First-principles data

amorphous InGaZnO₄ quenched at 3 K/ps, O atom (bonded to 1 In and 2 Ga; 3.29 Å from the defect) at an O vacancy holding one H (charge +1; as H on metal; the missing O was bonded to 2 In and 1 Ga; nearest metals Ga at 1.9 Å, In at 2.0 Å, In at 2.4 Å, Ga at 3.3 Å and Zn at 3.4 Å) | r2SCAN meta-GGA (remark: not checked against measurements; a learned potential made the glass; without the cell's charged background, about 0.2 eV higher per unit of positive charge; with the core hole its sign may differ) | initial-state O 1s binding-energy shift (relative to its element's mean in the defect-free film): 0.20 eV | initial-state O 1s binding-energy shift (relative to the same atom without the defect): 0.07 eV
non-crystalline In-Ga oxide of metal composition In:Ga = 1:2, O atom (bonded to 2 In and 1 Ga; 3.00 Å from the defect) at interstitial H (charge -1; as a hydroxyl; nearest metals In at 2.4 Å, In at 2.7 Å, In at 2.7 Å, In at 2.8 Å and In at 3.0 Å) | r2SCAN meta-GGA (remark: not checked against measurements; a learned potential made the glass; it may ionize in a larger cell; metals trap two of the electrons, and in HSE06 such forms are almost never as stable as charge +1; includes a lasting rearrangement of the glass; without the cell's charged background, about 0.2 eV higher per unit of positive charge; with the core hole its sign may differ) | initial-state O 1s binding-energy shift (relative to its element's mean in the defect-free film): 0.04 eV | initial-state O 1s binding-energy shift (relative to the same atom without the defect): -0.04 eV
amorphous In-Ga oxide (In:Ga = 3:1), O atom (bonded to 2 In and 1 Ga; 2.58 Å from the defect) at an O vacancy (charge +2; the missing O was bonded to 2 In and 2 Ga; nearest metals In at 2.2 Å, Ga at 2.4 Å, In at 2.5 Å, Ga at 2.6 Å and Ga at 3.4 Å) | r2SCAN meta-GGA (remark: not checked against measurements; a learned potential made the glass; includes a lasting rearrangement of the glass; without the cell's charged background, about 0.2 eV higher per unit of positive charge; with the core hole its sign may differ) | initial-state O 1s binding-energy shift (relative to its element's mean in the defect-free film): 0.23 eV | initial-state O 1s binding-energy shift (relative to the same atom without the defect): 0.40 eV
non-crystalline In-Zn oxide of metal composition In:Zn = 1:3, O atom (bonded to 1 In and 3 Zn; 2.47 Å from the defect) at an O vacancy (charge +2; the missing O was bonded to 1 In and 3 Zn; nearest metals Zn at 2.1 Å, In at 2.2 Å, Zn at 2.3 Å, Zn at 2.4 Å and In at 3.4 Å) | r2SCAN meta-GGA (remark: not checked against measurements; a learned potential made the glass; includes a lasting rearrangement of the glass; without the cell's charged background, about 0.2 eV higher per unit of positive charge; with the core hole its sign may differ) | initial-state O 1s binding-energy shift (relative to its element's mean in the defect-free film): 0.04 eV | initial-state O 1s binding-energy shift (relative to the same atom without the defect): -0.14 eV
non-crystalline Ga-Zn oxide of metal composition Ga:Zn = 2:1, O atom (bonded to 3 Ga; 3.91 Å from the defect) at an O vacancy holding two H (charge 0; as two H on metals; the missing O was bonded to 3 Ga; nearest metals Ga at 1.6 Å, Ga at 2.2 Å, Ga at 3.1 Å, Zn at 3.2 Å and Ga at 3.3 Å) | r2SCAN meta-GGA (remark: not checked against measurements; a learned potential made the glass; with the core hole its sign may differ) | initial-state O 1s binding-energy shift (relative to its element's mean in the defect-free film): 0.87 eV | initial-state O 1s binding-energy shift (relative to the same atom without the defect): 0.45 eV
amorphous In-Ga-Zn oxide (In:Ga:Zn = 1:2:1), O atom (bonded to 1 In and 2 Ga; 2.48 Å from the defect) at an O vacancy holding one H (charge -1; as H on metal; the missing O was bonded to 1 In, 1 Ga and 1 Zn; nearest metals Ga at 1.7 Å, In at 2.1 Å, Zn at 2.5 Å, Ga at 2.9 Å and Ga at 3.1 Å) | r2SCAN meta-GGA (remark: not checked against measurements; a learned potential made the glass; it may ionize in a larger cell; metals trap two of the electrons, and in HSE06 such forms are almost never as stable as charge +1; without the cell's charged background, about 0.2 eV higher per unit of positive charge; with the core hole its sign may differ) | initial-state O 1s binding-energy shift (relative to its element's mean in the defect-free film): -0.23 eV | initial-state O 1s binding-energy shift (relative to the same atom without the defect): -0.14 eV
a-InGaZnO (In:Ga:Zn = 3:1:2), O atom (bonded to 3 In and 1 Zn; 2.91 Å from the defect) at an O vacancy (charge +2; the missing O was bonded to 2 In and 1 Zn; nearest metals Zn at 2.0 Å, In at 2.3 Å, In at 2.6 Å, Ga at 3.2 Å and Zn at 3.3 Å) | r2SCAN meta-GGA (remark: not checked against measurements; a learned potential made the glass; without the cell's charged background, about 0.2 eV higher per unit of positive charge; with the core hole its sign may differ) | initial-state O 1s binding-energy shift (relative to its element's mean in the defect-free film): 0.44 eV | initial-state O 1s binding-energy shift (relative to the same atom without the defect): 0.75 eV
a-InGaZnO (In:Ga:Zn = 2:2:1), O atom (of a hydroxyl; neighbours Ga at 1.83 Å (which has 4 O), In at 2.18 Å (5 O); H at 0.986 Å; 0.99 Å from the defect) at interstitial H (charge +1; as a hydroxyl; nearest metals Ga at 2.3 Å, Ga at 2.5 Å, Zn at 2.6 Å, In at 2.7 Å and Zn at 3.2 Å) | r2SCAN meta-GGA (remark: not checked against measurements; a learned potential made the glass; without the cell's charged background, about 0.2 eV higher per unit of positive charge; with the core hole its sign may differ) | initial-state O 1s binding-energy shift (relative to its element's mean in the defect-free film): 0.66 eV | initial-state O 1s binding-energy shift (relative to the same atom without the defect): 0.79 eV
a-InGaZnO (In:Ga:Zn = 1:1:4), O atom (bonded to 1 In and 3 Zn; 2.70 Å from the defect) at an O vacancy holding one H (charge -1; as H on metal; the missing O was bonded to 1 Ga and 3 Zn; nearest metals Ga at 1.7 Å, Zn at 2.0 Å, Zn at 2.5 Å, Zn at 2.6 Å and Zn at 3.3 Å) | r2SCAN meta-GGA (remark: not checked against measurements; a learned potential made the glass; it may ionize in a larger cell; metals trap two of the electrons, and in HSE06 such forms are almost never as stable as charge +1; includes a lasting rearrangement of the glass; without the cell's charged background, about 0.2 eV higher per unit of positive charge; with the core hole its sign may differ) | initial-state O 1s binding-energy shift (relative to its element's mean in the defect-free film): -0.10 eV | initial-state O 1s binding-energy shift (relative to the same atom without the defect): 0.31 eV
non-crystalline In-Zn oxide of metal composition In:Zn = 1:1, O atom (bonded to 4 Zn; 2.62 Å from the defect) at interstitial H (charge -1; as H on metal; nearest metals Zn at 1.7 Å, In at 1.9 Å, Zn at 2.5 Å, Zn at 3.2 Å and In at 3.3 Å) | r2SCAN meta-GGA (remark: not checked against measurements; a learned potential made the glass; usually not the lowest form at this charge; without the cell's charged background, about 0.2 eV higher per unit of positive charge; with the core hole its sign may differ) | initial-state O 1s binding-energy shift (relative to its element's mean in the defect-free film): 0.18 eV | initial-state O 1s binding-energy shift (relative to the same atom without the defect): -0.21 eV
a-InGaZnO (In:Ga:Zn = 1:1:2), O atom (bonded to 1 Ga and 3 Zn; 2.54 Å from the defect) at interstitial H (charge +1; as a hydroxyl; nearest metals Ga at 2.5 Å, Zn at 2.6 Å, Zn at 2.6 Å, Ga at 2.7 Å and In at 2.7 Å) | r2SCAN meta-GGA (remark: not checked against measurements; a learned potential made the glass; without the cell's charged background, about 0.2 eV higher per unit of positive charge; with the core hole its sign may differ) | initial-state O 1s binding-energy shift (relative to its element's mean in the defect-free film): 0.42 eV | initial-state O 1s binding-energy shift (relative to the same atom without the defect): 0.13 eV
a-InGaZnO (In:Ga:Zn = 2:1:2), O atom (of a hydroxyl; neighbours Ga at 1.91 Å (which has 4 O), Zn at 2.08 Å (5 O), In at 2.57 Å (6 O); H at 0.997 Å; 1.0 Å from the defect) at interstitial H (charge +1; as a hydroxyl; nearest metals Ga at 2.3 Å, Ga at 2.5 Å, Zn at 2.7 Å, Ga at 3.3 Å and In at 3.3 Å) | r2SCAN meta-GGA (remark: not checked against measurements; a learned potential made the glass; includes a lasting rearrangement of the glass; without the cell's charged background, about 0.2 eV higher per unit of positive charge; with the core hole its sign may differ) | initial-state O 1s binding-energy shift (relative to its element's mean in the defect-free film): 0.96 eV | initial-state O 1s binding-energy shift (relative to the same atom without the defect): 0.85 eV
a-InGaZnO (In:Ga:Zn = 4:2:3), O atom (bonded to 2 In, 1 Ga and 1 Zn; 3.74 Å from the defect) at interstitial H (charge +1; as a hydroxyl; nearest metals Ga at 2.4 Å, Zn at 2.5 Å, In at 2.5 Å, Zn at 2.7 Å and In at 2.7 Å) | r2SCAN meta-GGA (remark: not checked against measurements; a learned potential made the glass; without the cell's charged background, about 0.2 eV higher per unit of positive charge; with the core hole its sign may differ) | initial-state O 1s binding-energy shift (relative to its element's mean in the defect-free film): 0.28 eV | initial-state O 1s binding-energy shift (relative to the same atom without the defect): -0.01 eV
non-crystalline In-Ga oxide of metal composition In:Ga = 1:1, O atom (bonded to 2 In and 1 Ga; 2.99 Å from the defect) at interstitial H (charge +1; as a hydroxyl; nearest metals Ga at 2.5 Å, Ga at 2.6 Å, In at 2.7 Å, In at 3.0 Å and In at 3.0 Å) | r2SCAN meta-GGA (remark: not checked against measurements; a learned potential made the glass; without the cell's charged background, about 0.2 eV higher per unit of positive charge; with the core hole its sign may differ) | initial-state O 1s binding-energy shift (relative to its element's mean in the defect-free film): 0.00 eV | initial-state O 1s binding-energy shift (relative to the same atom without the defect): 0.26 eV
a-InGaZnO (In:Ga:Zn = 4:1:1), O atom (bonded to 3 In and 1 Ga; 3.07 Å from the defect) at an O vacancy (charge +2; the missing O was bonded to 2 In, 1 Ga and 1 Zn; nearest metals Ga at 2.3 Å, In at 2.3 Å, In at 2.5 Å, Zn at 2.7 Å and In at 3.6 Å) | r2SCAN meta-GGA (remark: not checked against measurements; a learned potential made the glass; includes a lasting rearrangement of the glass; without the cell's charged background, about 0.2 eV higher per unit of positive charge; with the core hole its sign may differ) | initial-state O 1s binding-energy shift (relative to its element's mean in the defect-free film): -0.27 eV | initial-state O 1s binding-energy shift (relative to the same atom without the defect): -0.25 eV
amorphous In-Ga-Zn oxide (In:Ga:Zn = 2:3:1), O atom (bonded to 1 In, 1 Ga and 1 Zn; 3.05 Å from the defect) at an O vacancy (charge +2; the missing O was bonded to 2 In, 1 Ga and 1 Zn; nearest metals Ga at 1.7 Å, Zn at 2.1 Å, In at 2.4 Å, In at 2.5 Å and In at 3.5 Å) | r2SCAN meta-GGA (remark: not checked against measurements; a learned potential made the glass; includes a lasting rearrangement of the glass; without the cell's charged background, about 0.2 eV higher per unit of positive charge; with the core hole its sign may differ) | initial-state O 1s binding-energy shift (relative to its element's mean in the defect-free film): -0.07 eV | initial-state O 1s binding-energy shift (relative to the same atom without the defect): -0.09 eV